Computed values

[rev-vdW-DF2] gaseous Lu(C2H12B2N)3(thf) (C2H12B2N has SMILES [BH3-][N+]([BH3-])(C)C), from the crystal with space group P21/c, 4 formula units per primitive cell: lowest vibrational frequency in the harmonic approximation = 34 cm^-1
[hybrid DFT (HSE06)] W substituting for Ga, with F added, near the a-HfO2/a-InGaZnO4 interface, 2.8 Å from interface 1 on the amorphous InGaZnO4 side (remark: one site in one model; its depth differs with its charge; not checked against measurements): F binding energy at fixed charge state q = +2 (free-atom reference, positive = bound) = 4.23 eV
[HSE06 ΔSCF on r2SCAN+rVV10 geometries] amorphous HfO2 with 6.7 F per nm², N atom (bonded to 3 H, and to Hf of the surface; donating an H bond to F) of intact adsorbed NH3, coverage 0.84 per nm² (remark: its lab check passed, but had no case like this; one small patch, and a learned potential made the glass; the surface is metastable, as it has a lower form; a bond of the surface opens): N 1s binding energy (referenced to the vacuum level of the adsorbate-free surface, calibrated to one measured line) = 406.46 eV
[DFT (r2SCAN)] W (Pm-3n), A15 structure, in tension along [111], other stresses relaxed: dilatation at 15% applied strain in tension = 4.9 %, dilatation at 17.5% applied strain in tension = 5.4 %, dilatation at 20% applied strain in tension = 5.9 %, dilatation at 22.5% applied strain in tension = 6.4 %
[r2SCAN+rVV10] amorphous InGaZnO4 with 6.9 OH per nm², band of the O-H stretch of OH bonded to Ga (one mode per cell) at the reacting site before the step O-HfCl3* + H2O → O-HfCl2(OH)* + HCl (earlier: HfCl4 binds at O-H and loses Cl as HCl), 1.2 nm² cell (remark: such values missed their lab check in r2SCAN+rVV10; one small patch, and a learned potential made the glass; other bonds also changed, which the equation doesn't show): vibrational frequency in the harmonic approximation = 3800 cm^-1, fundamental frequency in the Morse oscillator model = 3614 cm^-1, harmonic frequency with H replaced by D = 2766 cm^-1
[harmonic transition-state theory on RPBE//rev-vdW-DF2] bond-breaking step that turns adsorbed CH2OH into adsorbed CHOH plus hydrogen adatom on Hf/N-terminated HfN(100): log10 of the forward rate constant in s⁻¹ at 200 °C = -3.3, log10 of the forward rate constant in s⁻¹ at 300 °C = -0.5, log10 of the forward rate constant in s⁻¹ at 400 °C = 1.5, log₁₀(k_−1/s⁻¹), reverse step, per site with θ = 1 for each reacting adsorbate, T = 300 °C = 7.2
[DFT (r2SCAN)] CoSi2 (Fm-3m), vanadium replacing Si: q_Bader(V) = 1.17 e, atomic magnetic moment of vanadium = 0 μ_B, relaxation volume = 2.6 Å³, minimum V-Co distance = 2.29 Å, minimum V-Si distance = 2.67 Å
[DFT-PBEsol] Q³ α-cristobalite SiO2(101) surface (4.9 SiOH nm⁻²), band of the free O-H stretch of hydrogen-bonded OH2 bonded to Mg (one mode per cell) at the reacting site before the step Mg-O-H* + HfCl4 → Mg-O-HfCl3* + HCl (earlier: MgCp2 binds at O-H and loses Cp as CpH, then H2O replaces the grafted group's Cp with OH, releasing CpH), simulation cell of 1.6 nm² (remark: not checked against measurements; other bonds also changed, which the equation doesn't show): IR band intensity per simulation cell (electric field along the surface normal) = 37 km/mol
[DFT-PBEsol] vacancy-compensated La-doped Pca2₁ HfO2, La on 6.25% of cation sites and vacancies on 1.56% of O sites, lattice-matched to the polar phase's (111) plane under -2% biaxial strain, own minimum-energy orientation, cation disorder from a single Hf30La2O63 SQS (remark: not checked against measurements): pseudocubic short-axis length = 5.030 Å, intermediate pseudo-cubic cell parameter = 5.066 Å, longest pseudocubic axis = 5.216 Å
[RPBE//r2SCAN+rVV10] β-Si3N4(0001) with 6.0 NH2 and 6.0 NH per nm², etch step (*N)2SiF2 + HF(g) + HF(g) → (*N)SiF3 + *NH + HF(g) (HF breaking the Si-N back bond, with a second HF as the proton's relay; once the site has reacted with 1 HF; the site also has a dative bond to *NH2), 1.50 nm² cell (remark: r2SCAN+rVV10 missed its lab check on barriers; a barrierless path may exist; a higher saddle may lie on the way; a lower path may exist; the saddle covers only a later part of the step): activation energy from the adsorbed state = 1.68 eV, transition-state energy vs. reactants at infinite separation = 0.68 eV
[r2SCAN-D4//ωB97X-D3(BJ)] gas-phase reaction In(CH3)2(OH) + H2O → In(CH3)(OH)2 + CH4: enthalpy change from reactants to products at 298 K = -59.6 kJ mol⁻¹
[PBEsol on r2SCAN geometries] MoC (P-6m2), dissolved Fe, rich limits set by the pure elements or spontaneous vacancies, ignoring other compounds (remark: not checked against measurements): equilibrium E_a for interstitial diffusion from the ground-state site, Mo-rich = 5.27 eV, equilibrium E_a for interstitial diffusion from the ground-state site, C-rich = 5.72 eV
[LAK with a full core hole on r2SCAN geometries] amorphous In-Zn oxide (In:Zn = 5:1), O atom (neighbours In at 2.17 Å (which has 5 O), In at 2.19 Å (6 O), In at 2.26 Å (5 O), In at 2.28 Å (5 O)), defect-free, quenched sample 1, 1 eV broadening, energy scale calibrated to ZnO's measured peak (remark: such values missed their lab check; a learned potential made the glass): oxygen K-edge XAS onset (0.25 Mb cross-section threshold) = 531.26 eV, absorption-weighted mean photon energy ⟨E⟩ at the O K edge from 528 to 548 eV = 538.14 eV, oxygen K-edge absorption peak energy (1st of 4 peaks) = 532.7 eV, energy of the 2nd of 4 maxima in the oxygen K-edge X-ray absorption spectrum = 537.1 eV, energy of the 3rd of 4 peaks in the O K-edge XAS spectrum = 539.8 eV, O K-edge XAS peak position (4th of 4 peaks) = 543.4 eV
[ωB97M-V with measured sublimation enthalpies and rev-vdW-DF2's formation energy of the solid] the reaction Ru(dmbd)(CO)3(g) + 6 AlH3(N(CH3)3)(g) → RuAl6(s) + 6 N(CH3)3(g) + 2 CH3CHCH2(g) + 3 CO(g) + 8 H2(g), dmbd: 2,3-dimethylbutadiene (remark: this method missed its lab check): heat of reaction at 298 K (ΔH) = 0.10 eV
[r2SCAN+rVV10] Pca2_1 ZrO2 (101) slab in vacuum (8 cation layers), polar c axis, +1.5% in-plane biaxial strain, 1 OH⁻ on the P+ face and 1 H⁺ on the P− face per 38 Å² (remark: not checked against measurements; the bare film is only metastable; sensitive to the arrangement of H): ionisation energy change ΔIE from the bare film (bulk band-edge reference, two-face average) = 0.08 eV
[r2SCAN on HSE06 geometries] rutile SnO2 (P42/mnm), N on O's site next to N on O's site, charge -1, spin 1/2, about Cs symmetry, nucleus: Sn with 6 O at 2.04 to 2.07 Å, 4.7 Å from the atom with the most spin (remark: the isotropic part lacks core polarization): isotropic component of the tin-119 hyperfine tensor = 28.2 MHz, anisotropic ¹¹⁹Sn hyperfine coupling constant b (A∥ = a + 2b) = 0.65 MHz
[DFT-PBEsol] Ir (Fm-3m), step along [1-12] on the (110) surface, 1 ML high, unreconstructed (remark: the same calculation in r2SCAN+rVV10 missed its lab check; not converged with the slab's thickness or the k-mesh): isolated-ledge energy per unit length extrapolated from vicinal surfaces with 4.4–13.3 Å wide terraces = 47.6 meV/Å
[PBEsol on HSE06 geometries] cubic Y2O3, N_{O}-Vac_{Y} complex, charge +1, spin 1/2, on the Y site with 6 O at a mean 2.28 Å, about C1 symmetry, nucleus: Y with 6 O at 2.16 to 2.80 Å, 3.72 Å from the atom with the most spin: site spin magnetisation (Voronoi-cell integration) = 0.004 electrons
[BEEF-vdW on rev-vdW-DF2 geometries] hydroxylated α-Al2O3(0001) (15.3 bridging OH/nm²), ordered monolayer of the aminosilane C15H35NOSi (O-H* + R-SiMe2(NMe2) → O-SiMe2R* + HNMe2, R = 11-hydroxyundecyl), molecular coverage 2.56 nm⁻², 2 per periodic cell (remark: not checked against measurements): per-molecule reaction energy ΔE_r (from the uncoated surface and gaseous reactant, ΔE_r < 0 favorable) = -0.70 eV
[DFT (r2SCAN)] MoN (Pnma), Mg diffusing by the vacancy mechanism, Mo-site substitution plus Mo vacancy, b < c < a cell convention (remark: a structure wasn't relaxed in its final electronic state): QTAIM (Bader) net atomic charge of Mg at the saddle point = 1.71 e, m_Mg at the TS = 0 μ_B, V_rel (saddle point) = -2.1 Å³, shortest Mg-N interatomic distance at the saddle point = 2.08 Å
[optB86b-vdW on r2SCAN geometries] AuAl2 (Fm-3m), vanadium diffusing by the vacancy mechanism, on the Al sublattice, in a pair with one Al vacancy: V magnetic moment in the lowest-energy configuration = 1.29 μ_B
[DFT (r2SCAN)] amorphous In-Ga-Zn oxide (In:Ga:Zn = 3:1:1), In atom (bonded to 4 O and 1 H; to 5 O without the defect; 2.09 Å from the defect) at an O vacancy holding one H (charge +1; as H on metal; the missing O was bonded to 3 In and 1 Zn; nearest metals In at 2.1 Å, In at 2.2 Å, Zn at 2.2 Å, In at 2.4 Å and Ga at 2.9 Å) (remark: not checked against measurements; a learned potential made the glass; without the cell's charged background, about 0.2 eV higher per unit of positive charge; with the core hole its sign may differ): In 1s BE shift (initial state only) vs. mean In BE of the defect-free film = 0.25 eV, initial-state ΔBE(In 1s) vs. the same atom without the defect = 0.52 eV
[PBEsol ΔSCF on HSE06 geometries] amorphous SiO2 with an amorphous Al2O3 overlayer, O atom (bonded to 3 Al at 1.81 to 1.95 Å; 2.0 Å from the defect's centre; 3.0 Å into the amorphous Al2O3 from the interface) at an O vacancy (charge +2; 3.7 Å into the amorphous Al2O3 from the interface) in a stack (remark: atoms' shifts narrowly missed their lab check; one small model of the interface; includes a wider rearrangement of the stack): E_B − ⟨E_B⟩ for O 1s (average taken inside the amorphous Al2O3 without the defect) = 0.92 eV, initial-state term of the O 1s XPS chemical shift, measured from the mean peak position within the amorphous Al2O3 layer of the model without the defect = 1.21 eV, final-state contribution to the O 1s core-level shift relative to the mean line inside defect-free amorphous Al2O3 = -0.29 eV
[r2SCAN+rVV10 on r2SCAN geometries] MoSi2 (P6222), cleavage on the (10-11) plane, C40 structure, split-layer cut (one plane's atoms distributed over both sides), symmetric Si termination (remark: not checked against measurements; r2SCAN probably overstates the clean faces' magnetism; treated as a metal, though r2SCAN gives it a small gap): work of cleavage into two relaxed (1×1) surfaces = 4.86 J m-2